DFT-HSE06 gives Ga substituting for Al (site 2 of 2) in La9Al3N2 in P-3m1 (1 in 6) (remark: doubtful: it includes the strain energy of another functional's geometry) a substitutional energy of -0.27 eV.
HISS gives the (010) face of Ba3NF3 in P21/m, no. 11 (6.0 Å slab) a theoretical lowest direct band-gap energy E_dir of 2.074 eV.
DFT-r2SCAN predicts that the (100) face of MnFeS3 in P21/m, no. 11 (11.1 Å slab) (remark: doubtful: the cell isn't fully relaxed) has an E_vac − EF of 5.58 eV.
DFT (LDA) gives a two-dimensional crystal of Sb4STe5 in Cm, no. 8 (number of layers: 3) (remark: doubtful) an ionization potential of 4.55 eV.
DFT-HSE06 predicts that Ag3Pd3InSb in Imm2, no. 44 has a mean density of states in a window of roughly ±0.4 eV centred on EF of 0.304 states/eV per atom.
optB88-vdW predicts that a sheet of Hf3Se4Te2 in C2/m (2 layers) has a CBM depth below vacuum of 5.05 eV.
N12 predicts that the (101) face of Hf3RhCo2 in P4/mmm, no. 123 (11.9 Å slab) has a magnetization M of 0.21 Bohr magnetons per atom.
DFT (LDA) gives an aluminum-for-nickel substitution in Mn5Ni in P-62m, no. 189 (doped with 16.7% aluminum) a mean density of states in a window of roughly ±0.4 eV centred on EF of 1.232 states/eV per atom.